First-principles data

Calculations on La2YFe3Si6 (space group C2/m) with DFT-r2SCAN yield a density of states within about 0.4 eV of the Fermi energy of 0.703 states/eV per atom.

With DFT-HSE06, we obtain for monoclinic Zr4V3CrGe4 (space group C2/m, monoclinic) (at 5 GPa) a density of states within about 0.4 eV of the Fermi energy of 0.329 states/eV per atom.

With vdW-DF2, we obtain for monoclinic SrCaP (space group P2/m, monoclinic) a density of states within about 0.4 eV of the Fermi energy of 0.537 states/eV per atom and a ΔH_mix relative to Sr2P (R-3m) and Ca2P (R-3m) of 1.252 meV/atom.

With N12, we obtain for monoclinic Ti2MoAl3 (space group P2/m, monoclinic) a density of states within about 0.4 eV of the Fermi energy of 0.640 states/eV per atom.

With rVV10, we obtain for VMo2TaS8 (space group Pmm2) (+1.5% shear strain between [010] and [100]) a density of states within about 0.4 eV of the Fermi energy of 0.546 states/eV per atom, an energy difference ΔE with respect to the unstrained lattice of 0.124 meV/atom and a σ_shear of 0.132 GPa.

With TM, we obtain for orthorhombic Hf3NbSn2 (space group Amm2, orthorhombic) a density of states within about 0.4 eV of the Fermi energy of 0.758 states/eV per atom and a ΔH_mix relative to Nb2Sn (I4/mmm) and Hf2Sn (I4/mmm) of 25.57 meV/atom.

With r2SCAN+SOC, we obtain for monoclinic Au3Sn6BiSb2 (space group C2/m, monoclinic) (-0.75% uniaxial strain along [001]) a density of states within about 0.4 eV of the Fermi energy of 0.430 states/eV per atom.

With LDA+U, we obtain for cubic MgTi2O4 (+2% biaxial strain in the (110) plane) a density of states within about 0.4 eV of the Fermi energy of 0.565 states/eV per atom.

With DFT-PBEsol, we obtain for Hf5ZrRh4Cu2 (space group I4/mmm) a density of states within about 0.4 eV of the Fermi energy of 0.771 states/eV per atom, a highest Γ-point phonon frequency of the simulation cell of 188.9 1/cm and a ΔH_mix relative to Hf3Rh2Cu (P4/mmm) and Zr3Rh2Cu (P4/mmm) of 5.890 meV/atom.

Calculations on orthorhombic TiAuAl (space group Cmcm, orthorhombic) with DFT (LDA) yield a density of states within about 0.4 eV of the Fermi energy of 0.869 states/eV per atom.

With DFT-PBEsol, we obtain for tetragonal Ti6Mo2Cu3Ni (space group I4mm, tetragonal) a density of states within about 0.4 eV of the Fermi energy of 1.098 states/eV per atom and a highest Γ-point phonon frequency of the simulation cell of 289.7 1/cm.

With DFT-r2SCAN, we obtain for trigonal ordered Ga2.5Al0.5N2Sb (space group P3m1, trigonal) (remark: doubtful) a density of states within about 0.4 eV of the Fermi energy of 0.207 states/eV per atom.

With DFT-r2SCAN, we obtain for orthorhombic ordered Mg1.5Cd0.5InBi (space group Fmmm, orthorhombic) a density of states within about 0.4 eV of the Fermi energy of 0.349 states/eV per atom, a highest Γ-point phonon frequency of the simulation cell of 189.0 1/cm and a ΔH_mix relative to Mg2InBi (P4/mmm) and Cd2InBi (P4/mmm) of -4.169 meV/atom.

Calculations on L12 Ni3Ga with DFT (LDA) yield a density of states within about 0.4 eV of the Fermi energy of 1.194 states/eV per atom and a largest local spin magnetic moment μ_spin of 0.000 μ_B.

With DFT-PBEsol, we obtain for PdAu3 (space group Fmmm) a density of states within about 0.4 eV of the Fermi energy of 0.338 states/eV per atom.

Calculations on orthorhombic TaIr2Au (space group Immm, orthorhombic) with DFT-r2SCAN yield a density of states within about 0.4 eV of the Fermi energy of 0.579 states/eV per atom and a highest Γ-point phonon frequency of the simulation cell of 172.4 1/cm.